rev-vdW-DF2 gives the band of the Si-H stretch of SiH bonded to three Si (one mode per cell) at the reacting site after the step AsH3(g) → AsH2* + H* (at the two atoms of one dimer (bare Si and bare Si)) on Si<sub>0.75</sub>Ge<sub>0.25</sub>(001)-2×1 (clean) (in-plane cell area of 2.4 nm²) (remark: the product may have lower forms) a harmonic wavenumber of 2083 cm-1. LAK with a full core hole on r²SCAN geometries gives an O atom (neighbours Ga at 1.81 Å (which has 4 O), Zn at 1.90 Å (4 O), Zn at 1.92 Å (4 O)) in a-Ga-Zn-O (cation ratio Ga:Zn = 1:5) (pristine structure from quench run 6, 1 eV line broadening, absolute energy scale set by the measured peak of ZnO) (remark: such values missed their lab check; a learned potential made the glass) an onset of the O K-edge absorption (where the cross-section reaches 0.25 Mb) of 532.46 eV, a centroid of the O K-edge absorption (over 528 to 548 eV) of 538.74 eV, a peak energy of the O K-edge absorption (1st of 3 peaks) of 535.8 eV, a peak energy of the O K-edge absorption (2nd of 3 peaks) of 537.4 eV and a peak energy of the O K-edge absorption (3rd of 3 peaks) of 545.3 eV. r²SCAN ΔSCF on r²SCAN+rVV10 geometries gives a Ta atom (bonded to 5 O, and to O of the surface) of intact adsorbed Ta(OMe)5 on OH-terminated α-cristobalite SiO<sub>2</sub>(101) bearing 4.9 single Si–OH groups per square nanometer (at a coverage of 0.61/nm²) (remark: its lab check passed, but had no case like this; its calibration, in a metal, may not carry over; less sure for a transition metal in a compound) a core-level Ta 4f7/2 binding energy (from the vacuum level of the adsorbate-free surface, calibrated to one measured line) of 31.37 eV. PBE0-D3(BJ) on r²SCAN+rVV10 geometries gives the reaction Si-C + CH3OH → Si-OCH3 + H-C of one molecule with one Si-C bond in amorphous SiOC (9 at.% C, no H, modeled as Si<sub>42</sub>C<sub>10</sub>O<sub>64</sub>) (mean from a sample of 3 typical bonds) (remark: the same calculation in r2SCAN+rVV10 missed its lab check on reaction energies; the glass is a bond-switching model) a reaction energy (from the free gas and the empty glass, negative if favourable) of 0.77 eV. r²SCAN+rVV10//rev-vdW-DF2 gives H transfer from adsorbed CH<sub>2</sub>CH to the Si/Ti-terminated C54-TiSi<sub>2</sub>(131) surface (unit cell with a < b < c) to give C<sub>2</sub>H<sub>2</sub>* and H* (remark: not checked against measurements) a reaction energy (each species adsorbed separately) of 0.15 eV. r²SCAN gives an O atom (bonded to 2 Ga and 1 Zn; 3.57 Å from the defect) at an O vacancy (charge 0; the missing O was bonded to 2 Ga and 1 Zn; nearest metals Ga at 1.0 Å, Ga at 2.0 Å, Zn at 2.4 Å, Zn at 3.1 Å and Zn at 3.6 Å) in amorphous mixed oxide of indium, gallium and zinc in the atomic proportions 1:3:6 (remark: such values missed their lab check; a learned potential made the glass) a quadrupole coupling C_Q of ¹⁷O of 4.82 MHz and a field-gradient asymmetry η of 0.37. PBEsol gives the band of the bend of CH bonded to two C and Ru (mixed with the skeletal bend at CH bonded to two C and Ru; the 4th highest in wavenumber of 5 such; 11 modes per cell) at the reacting site after the step RuCp2 → C10H9Ru* + H* (RuCp2 dissociates at a C-H bond of a ring) on Ru(0001), with a quarter layer of O in hcp hollows (2×2) (1.0 nm² cell) (remark: not checked against measurements; the product may have lower forms) an infrared intensity (per cell, field normal to the surface) of 8.2 km/mol. r²SCAN gives the Ti_Ni defect at the Σ9 (221)[1-10] symmetric tilt GB in CsCl-type NiAl (boundary loaded with 1.35 solute atoms per nm²) (remark: not checked against measurements; a lower structure may exist) a segregation energy from the same sort of site in bulk NiAl (negative if bound) (most stable site) of -1.23 eV. harmonic transition-state theory on r²SCAN+rVV10//rev-vdW-DF2 predicts that the reaction Ru(C6H6)(chd)* → Ru(cyclo[CH2CHCHCHCHCH])(C6H6)* + H* on Al-terminated RuAl(100) precovered with 6.2 CH3 per nm² (1.61 nm² cell, chd: 1,3-cyclohexadiene) (remark: the same calculation in rev-vdW-DF2 missed its lab check on clean surfaces' barriers; may be too fast, as any rise to the separated fragments isn't counted) has a log10 of the forward rate constant in s⁻¹ (200 °C) of 4.1, a log10 of the forward rate constant in s⁻¹ (300 °C) of 5.6 and a log10 of the forward rate constant in s⁻¹ (400 °C) of 6.7. DD-PBE0 on HSE06 geometries gives a Sb atom occupying a Hf lattice site in hafnium silicate (space group I4<sub>1</sub>/amd) (charge -2, spin 1/2, about D2d symmetry, nucleus: Sb with 4 O at 2.25 Å, part of the defect and with the most spin) (remark: this charge is never the stable one) a quadrupole coupling eQVzz/h of ¹²¹Sb of 1085 MHz and a net spin on the atom (in its Voronoi cell) of 0.480 electrons. HSE06//r²SCAN+rVV10 gives Ge(100)-(2×1):H (one H per dimer atom) with 0.8 O per nm² adsorbed (surface area of 1.28 nm² per cell) (remark: r2SCAN+rVV10 missed its lab check on level shifts) a highest occupied level of the slab's upper half (relative to vacuum) of -5.12 eV and a lowest unoccupied level of the slab's upper half (relative to vacuum) of -3.36 eV. RPBE gives In at the Σ5 (210)[001] symmetric tilt grain boundary in fcc Rh (one solute atom per 0.81 nm²) (remark: the same calculation in r2SCAN missed its lab check) a segregation energy from a substitutional site in bulk Rh (negative if bound) (most stable site) of -0.76 eV.